Computed values

Sc2LuRb3Po6 [C2/m]
functional: GGA-PBEsol
remark: doubtful: it relaxed to a cell whose proportions differ from the given one's by over 8%
reciprocal of the direction-averaged inverse hole effective mass: 0.188 mₑ
GH: 16.27 GPa
Young's modulus (Voigt–Reuss–Hill average): 40.90 GPa
maximum phonon frequency at Γ (simulation cell): 199.5 cm⁻¹
enthalpy of mixing ΔH_mix from the R-3m end members RbScPo2 and RbLuPo2: 1.576 meV/atom
Poisson's ratio (Voigt–Reuss–Hill average): 0.257

Pb6Te3SeS2 [Pmmm]
functional: HISS
remark: doubtful
reciprocal of the direction-averaged inverse hole effective mass: 0.107 mₑ

Ga4AlP4As [I-4m2]
functional: GGA-PBEsol
reciprocal of the direction-averaged inverse hole effective mass: 0.223 mₑ
GH: 49.38 GPa
Young's modulus (Voigt–Reuss–Hill average): 123.4 GPa
elastic constant C11: 157.4 GPa
elastic constant C12: 30.19 GPa

Cd2K2F2Br3Cl [Pm]
functional: GGA-PBEsol
remark: doubtful
reciprocal of the direction-averaged inverse hole effective mass: 0.978 mₑ